Calculated properties

We ran HISS on P_Hf in monoclinic HfO2 (net spin moment: 0 μB for charge +1, 1 μB for charge 0, metastable defect configuration for charge +1) (remark: one charge is never the lowest (negative U)) and found that its offset ΔQ of the potential energy curve minima for charge states +1 and 0 is 6.72 amu^½ Å and its peak atomic displacement for the +1/0 charge-state pair is 0.84 Å.
When Mo2Ni6P3 [Pmmn] (DFT-r2SCAN optimised structure, a_0 < c_0 < b_0) is calculated with HSE06, the ballistic conductance per unit area across the (111) plane is 0.381 ×10¹⁵ S/m².
We ran r2SCAN+rVV10 on a substrate-free ZrO2 film 6 cation layers thick, cut parallel to the (001) plane of the tetragonal P42/nmc crystal (indexed with a = 3.6 Å, b = 3.6 Å, c = 5.2 Å, 2 × (O → 2 F) per 26 Å² surface cell on each side) (remark: not checked against measurements; it may have no barrier to the lower form; only metastable; the k-mesh can miss a band edge) and found that its χ (from bulk CBM, face with higher E_vac) is 4.15 eV and its χ (bulk CBM, lower-E_vac side) is 4.12 eV.
We ran TASK on r2SCAN+rVV10 geometries on a shorted capacitor of tetragonal (P4mm) PbTiO3 (001) between Pt(001) electrodes (9 cation planes thick, ending in PbO, fcc Pt strained to fit the film, abrupt single-domain model) (remark: the same calculation in r2SCAN+rVV10 missed its lab check; the film is so thin that its interfaces distort its middle; includes any change in the interface's bonding) and found that its electron barrier with polarization pointing away from the electrode minus that with it pointing toward the electrode is 0.35 eV.